DFT results

When the reaction Ir(MeCp)(chd) → C12H14Ir* + H* (by C-H scission; Ir(MeCp)(chd) = (1,3-cyclohexadiene)(methylcyclopentadienyl)iridium) at a full inhibitor layer of aniline (bound by aniline → C6H6N* + ½ H2; 5.4 per nm²), less one molecule per cell, on bare Cu(111) (1.48 nm² cell) is calculated with r2SCAN+rVV10 (remark: not checked against measurements), the energy of the transition state with respect to the separated reactants is 2.13 eV, the activation barrier from the adsorbed state is 2.77 eV, the change in transition-state energy due to the inhibitor (inhibited − uninhibited, most favorable site on each) is 2.01 eV and the reaction energy from the separated reactants to the adsorbed products is 1.66 eV. We ran rev-vdW-DF2//r2SCAN+rVV10 on the reaction Ru(acac)2(CO)2 → C12H13O6Ru* + H* (by C-H scission; Ru(acac)2(CO)2 = bis(acetylacetonato)dicarbonylruthenium) on clean Pt(111) (surface cell area 1.67 nm²) (remark: r2SCAN+rVV10 missed its lab check on barriers; its electronic state is in doubt) and found that its energy of the transition state with respect to the separated reactants is -1.45 eV. We ran optB88-vdW//r2SCAN+rVV10 on the reaction Ru(acac)3 → C15H20O6Ru* + H* (by C-H scission; Ru(acac)3 = tris(acetylacetonato)ruthenium) at a full inhibitor layer of butanethiol (bound by BuSH → C4H9S* + ½ H2; 5.7 per nm²), less one molecule per cell, on clean Ru(0001) (surface cell area 1.57 nm²) (remark: not checked against measurements) and found that its energy of the transition state with respect to the separated reactants is 0.52 eV, its activation barrier from the adsorbed state is 1.86 eV and its change in transition-state energy due to the inhibitor (inhibited − uninhibited, most favorable site on each) is 3.24 eV. When the reaction O-H* + Co(iPr-amd)2 → O-Co(iPr-amd)* + HiPr-amd (Co(iPr-amd)2 = bis(N,N'-diisopropylacetamidinato)cobalt) at a full inhibitor layer of (dimethylamino)trimethylsilane (bound by SiMe3(NMe2) + H* → SiC3H9* + C2H7N; 2.8 per nm²) on amorphous SiO2 with 4.1 OH per nm² (1.45 nm² cell) is calculated with HSE06-D3(BJ)//r2SCAN+rVV10 (remark: not checked against measurements; a higher saddle may lie on the way; from a constrained structure, not a true saddle; one patch of a glass that a learned potential made; the slab has a lower form; the true top may be higher), the energy of the transition state with respect to the separated reactants is 1.78 eV, the activation barrier from the adsorbed state is 2.64 eV and the change in transition-state energy due to the inhibitor (inhibited − uninhibited, most favorable site on each) is 2.75 eV. We ran optB88-vdW//r2SCAN+rVV10 on the reaction [C2H5S]* + Mo(CO)6 → [C2H5S]Mo(CO)5* + CO at a full inhibitor layer of diethyl sulfide (bound by Et2S → C2H5S* + C2H5*; 2.2 per nm²), less one molecule per cell, on bare TiN(100) (1.78 nm² cell) (remark: not checked against measurements; an unconfirmed saddle) and found that its energy of the transition state with respect to the separated reactants is -0.02 eV and its activation barrier from the adsorbed state is 1.03 eV. We ran HSE06-D3(BJ)//r2SCAN+rVV10 on the reaction GaCl3 → GaCl2* + Cl* at a full inhibitor layer of (dimethylamino)trimethylsilane (bound by SiMe3(NMe2) + H* → SiC3H9* + C2H7N; 2.5 per nm²), less one molecule per cell, on a-HfO<sub>2</sub> (6.7 OH/nm²) (surface cell area 1.19 nm²) (remark: not checked against measurements; from a constrained structure, not a true saddle; one patch of a glass that a learned potential made) and found that its energy of the transition state with respect to the separated reactants is -2.03 eV and its change in transition-state energy due to the inhibitor (inhibited − uninhibited, most favorable site on each) is -0.21 eV. When the reaction O-H* + MoCl5 → O-MoCl4* + HCl at a full inhibitor layer of acetic acid (bound by AcOH + OH* → C2H3O2* + H2O; 3.4 per nm²) on a-WO<sub>3</sub> surface (4.1 OH nm⁻²) representing the native oxide of tungsten (surface cell area 1.46 nm²) is calculated with optB88-vdW//r2SCAN+rVV10 (remark: not checked against measurements; an unconfirmed saddle; may be too low, as electrons probably enter the slab's coarsely sampled conduction band; one patch of a glass that a learned potential made), the energy of the transition state with respect to the separated reactants is 0.54 eV, the activation barrier from the adsorbed state is 1.76 eV and the change in transition-state energy due to the inhibitor (inhibited − uninhibited, most favorable site on each) is 0.91 eV. We ran ωB97M-V//r2SCAN+rVV10 on the reaction O-[C3H9Si]* + HfCl4 → O-HfCl3* + [C3H9Si]Cl at a full inhibitor layer of (dimethylamino)trimethylsilane (bound by SiMe3(NMe2) + H* → SiC3H9* + C2H7N; 2.8 per nm²), less one molecule per cell, on wurtzite ZnO(0001) surface hydroxylated with 5.6 OH/nm² at bridging sites (surface cell area 1.44 nm²) (remark: not checked against measurements; an unconfirmed saddle; the polar slab has an unscreened field) and found that its energy of the transition state with respect to the separated reactants is -1.33 eV and its activation barrier from the adsorbed state is 2.43 eV. When the reaction Hf(NMe2)4 → C8H23HfN4* + H* (by C-H scission; Hf(NMe2)4 = tetrakis(dimethylamido)hafnium) at a full inhibitor layer of 1-octanethiol (bound by OctSH → C8H17S* + ½ H2; 6.1 per nm²), less one molecule per cell, on bare W(110) (1.48 nm² cell) is calculated with r2SCAN+rVV10 (remark: not checked against measurements; from a constrained structure, not a true saddle; the inhibitors move aside, over an unknown barrier), the energy of the transition state with respect to the separated reactants is 4.46 eV, the activation barrier from the adsorbed state is 5.03 eV and the change in transition-state energy due to the inhibitor (inhibited − uninhibited, most favorable site on each) is 8.08 eV. When the reaction MoOCl4 → MoCl4* + O* on Si<sub>0.5</sub>Ge<sub>0.5</sub>(100)-(2×1):H (1 H per dimer atom) (surface cell area 1.22 nm²) is calculated with HSE06-D3(BJ)//r2SCAN+rVV10 (remark: r2SCAN+rVV10 missed its lab check on barriers; a higher saddle may lie on the way; one random arrangement of the alloy; other bonds change too), the energy of the transition state with respect to the separated reactants is -0.20 eV. When the reaction C2H5O* + H2 → EtOH + H* at a full inhibitor layer of ethanol (bound by EtOH → C2H5O* + ½ H2; 5.4 per nm²) on bare Co(0001) (1.47 nm² cell) is calculated with rev-vdW-DF2//r2SCAN+rVV10 (remark: r2SCAN+rVV10 missed its lab check on layers' densities and losses), the energy of the transition state with respect to the separated reactants is 0.56 eV, the reaction energy from the separated reactants to the adsorbed products is -0.30 eV, the reaction energy from the separated reactants to the separated products is 0.16 eV and the energy required to desorb the gaseous product is 0.46 eV. We ran HSE06-D3(BJ)//r2SCAN+rVV10 on the reaction N-H* + Ru(EtCp)2 → N-Ru(EtCp)* + EtCpH (Ru(EtCp)2 = bis(ethylcyclopentadienyl)ruthenium) at a full inhibitor layer of octylphosphonic acid (bound by OctPO3H2 + NH2* → PC8H18O3* + NH3; 4.3 per nm²), less one molecule per cell, on a-Si<sub>3</sub>N<sub>4</sub> with 4.3 NH<sub>2</sub>/nm² and 4.3 NH/nm² (surface cell area 1.16 nm²) (remark: not checked against measurements; from a constrained structure, not a true saddle; its edge-sharing tetrahedra may be unusually reactive; one patch of a glass that a learned potential made; the reference layer relaxed to a lower form; the slab has a lower form) and found that its energy of the transition state with respect to the separated reactants is 6.65 eV, its activation barrier from the adsorbed state is 7.26 eV and its change in transition-state energy due to the inhibitor (inhibited − uninhibited, most favorable site on each) is 4.97 eV. When the reaction O-H* + Ru(EtCp)2 → O-Ru(EtCp)* + EtCpH (Ru(EtCp)2 = bis(ethylcyclopentadienyl)ruthenium) at a full inhibitor layer of butanethiol (bound by BuSH + OH* → C4H9S* + H2O; 3.8 per nm²), less one molecule per cell, on model Ru native oxide: disordered RuO<sub>2</sub> overlayer on Ru(0001), 3.8 OH per nm² (surface cell area 1.57 nm²) is calculated with rev-vdW-DF2//r2SCAN+rVV10 (remark: not checked against measurements; a spectator ligand has slipped on or left its metal; an unconfirmed saddle; its electronic state is in doubt; one patch of a glass that a learned potential made; the reference layer relaxed to a lower form), the energy of the transition state with respect to the separated reactants is 2.86 eV, the activation barrier from the adsorbed state is 3.68 eV and the change in transition-state energy due to the inhibitor (inhibited − uninhibited, most favorable site on each) is 2.40 eV. When the reaction MoCl5 → MoCl4* + Cl* at a full inhibitor layer of butanethiol (bound by BuSH → C4H9S* + ½ H2; 5.0 per nm²), less one molecule per cell, on Mo(110), with half a layer of O in threefold hollows (2×1) (1.82 nm² cell) is calculated with r2SCAN+rVV10 (remark: not checked against measurements; an unconfirmed saddle; the reference layer relaxed to a lower form), the energy of the transition state with respect to the separated reactants is -1.52 eV. We ran r2SCAN+rVV10 on the reaction O-H* + GaCl3 → O-GaCl2* + HCl at a full inhibitor layer of aniline (bound by aniline + OH* → C6H6N* + H2O; 4.5 per nm²) on amorphous Al2O3 with 7.2 OH per nm² (1.11 nm² cell) (remark: not checked against measurements; one patch of a glass that a learned potential made; the slab has a lower form; the top may be a constrained point on the way into the layer) and found that its energy of the transition state with respect to the separated reactants is 0.89 eV and its change in transition-state energy due to the inhibitor (inhibited − uninhibited, most favorable site on each) is 1.86 eV. We ran optB88-vdW//r2SCAN+rVV10 on the reaction Si-H* + Ru(tmm)(CO)3 → Si-Ru(CO)3(tmm·H)* (Ru(tmm)(CO)3 = tricarbonyl(trimethylenemethane)ruthenium) at a full inhibitor layer of butanethiol (bound by BuSH + NH2* → C4H9S* + NH3; 3.4 per nm²), less one molecule per cell, on Si(100)-(2×1), with one NH2 and one H on each dimer, and every NH2 on the same side of the row (1.18 nm² cell) (remark: not checked against measurements; its electronic state is in doubt) and found that its energy of the transition state with respect to the separated reactants is 0.89 eV, its activation barrier from the adsorbed state is 1.71 eV and its change in transition-state energy due to the inhibitor (inhibited − uninhibited, most favorable site on each) is -0.23 eV.